Computed values

Al1 N3 Sc2 in C2/m, neutral missing nitrogen atom (site 2 of 4), 24 atoms per supercell, pure elements as reference
functional: RPBE
remark: doubtful: it includes the strain energy of another functional's geometry
E_f: 2.62 eV